Rh2InGa (space group P4/mmm) by DFT (r2SCAN) → magnetic moment 0.00 μB per atom